fluorinated α-Al2O3(0001) with 10.2 F/nm², ligand transfer F* + Al(CH3)3 → CH3* + AlF(CH3)2, which hands CH3 to a top Al atom (originally bonded to 2 O and 2 F), surface unit cell of 1.37 nm² by r2SCAN+rVV10 (remark: the starting site has a lower form) → product-state length of the new C-Al bond 1.91 Å